Calculated properties

AlCu₄La (Cmmm) (element: Al) was studied in r2SCAN meta-GGA, where its surface energy of the most stable facet and termination equals 0.94 J/m².
Within r2SCAN meta-GGA, Mg₈Sc₂₄B₃₂F₃ (P3m1) (remark: the magnetic order is undecided) is found to have a saturation magnetization of 0.01 T, an absolute value of the spin polarization at EF of 0.00 % and an energy of the lowest non-ferromagnetic order relative to the ferromagnetic state of 4 meV per magnetic atom.
Li2NdCuOSeS (Pmmn) was studied in r2SCAN+rVV10 (remark: 4f moments left out), where its net magnetic moment μ equals 0.0 μB/atom.
BiInSn6Te8 (P42/mmc) was studied in r2SCAN meta-GGA, where its incompressibility equals 44 GPa.
ordered In₀.₅Ga₀.₅Te (Pnma) was studied in r2SCAN+rVV10, where its V/N equals 33 A^3/atom.
Within HSE06 hybrid DFT, SrH₂S₃ (P2₁) is found to have a calculated smallest valence-to-conduction band separation at the same k-point of 2.59 eV and a calculated band gap including spin-orbit coupling of 2.59 eV.
Within r2SCAN meta-GGA, TiThO₄ (I4₁/a) is found to have an electronic dielectric permittivity εel (r2SCAN meta-GGA) of 4.80.
Within the study of a defect (r2SCAN, against HSE06's band edges), an interstitial Na atom in In₂Ca₃P₄ (Pnnm) is found to have a mid-gap defect formation energy in the most favourable chemical-potential limit of 0.67 eV and an energy to form the interstitial from its elemental reservoir at a mid-gap Fermi level of 0.16 eV.
Within the study of doping limits (r2SCAN, against HSE06's band edges), ordered Cd₀.₅Zn₀.₅SnO₃ (P1̄) is found to have a VBM-referenced Fermi energy at the hole-doping limit of 1.72 eV and an n-type doping limit below the CBM of -1.17 eV.
Within the study of a defect in DD-RSH-CAM (with r2SCAN+rVV10's lattice and size correction), a substitutional B impurity at the C site in GeSi₁₁C₁₂ (P31m) is found to have an EC − ED (DD-RSH-CAM) of 3.00 eV, a DD-RSH-CAM acceptor transition level of the defect relative to the valence band maximum of 0.69 eV and a deepest defect level from the nearest band edge (DD-RSH-CAM) of 0.69 eV.
Within r2SCAN meta-GGA, a (0001)-oriented NiCo₃ surface (P6₃/mmc) is found to have a workfunction of 4.9 eV.
Within r2SCAN meta-GGA, Cd₇Mg₈AgTe₁₆ (Pm) is found to have a total density of states (TDOS) at EF of 0.29 per eV per atom.
Fe on Co's site in CoSbS (P213) was studied in the study of a defect (r2SCAN, along one configuration coordinate), where its defect Huang-Rhys factor S equals 4.6 and its acceptor-related photoluminescence bandwidth (room temperature) equals 0.20 eV.
Sr2PtO4 (Pbca) (gap: HSE06, wavelength: 589, thickness: 500) was studied in r2SCAN meta-GGA, where its calculated Kane energy at the minimum direct band gap equals 0.00 eV.
Within r2SCAN meta-GGA, a (0001)-oriented Sn₈Ti₁₃N₇ surface (R3m) is found to have a r2SCAN-calculated energy of nondissociative adsorption of H₂O of -0.10 eV.
Within r2SCAN+rVV10, a (202̄5)-oriented Al₁₄Sb₁₇ surface (R3m) is found to have a surface energy σ of 0.8 J/m².